DFT results

Within r²SCAN, ScZrC2 (space group R-3m) (spin-orbit: if heavy) is found to have a logarithmic average phonon frequency ω_log of 44.2 meV, a defect-free London length λ_L calculated with r2SCAN, including the spin-orbit correction if any of 39 nm, a r2SCAN superconducting coherence length in the clean limit, including any spin-orbit correction of 335 nm, a r2SCAN Fermi-surface spread of the superconducting gap Δ_k, including any spin-orbit correction of 86 % and a λ⟨ω²⟩ (r2SCAN, with any SOC correction) of 1076 meV².